We ran r2SCAN+rVV10 on a freestanding (101)-oriented tetragonal ZrO2 (P42/nmc) thin film with a thickness of 5 cation layers (indexed on a 3.6 × 3.6 × 5.2 Å cell, at +1.5% biaxial strain, bare) (remark: not checked against measurements; it may have no barrier to the lower form; only metastable) and found that its tensile (+) or compressive (−) surface stress along the cell's 7.30 Å axis is 3.30 N/m, its diagonal component of the surface stress tensor perpendicular to the 7.30 Å lattice vector (tension taken as positive) is 2.84 N/m and its shear surface stress along the 7.30 Å cell edge (absolute value) is 1.75 N/m.